First-principles data

BiSbSeTe2 (space group C2/m, monoclinic), two-dimensional structure, 1 layer by PBE+D3 (remark: doubtful: it includes the strain energy of another functional's geometry) -> E_f -0.18 eV/atom
ordered Sc0.75In0.25N (space group Pmmm, orthorhombic) by GGA-PBEsol -> E_f -1.50 eV/atom
Ga2CO (space group P3m1, trigonal) by BLYP (remark: doubtful: it includes the strain energy of another functional's geometry) -> E_f -0.50 eV/atom
AlNbTe4 (space group P2/m) by SCAN (remark: doubtful: it includes the strain energy of another functional's geometry) -> E_f -0.32 eV/atom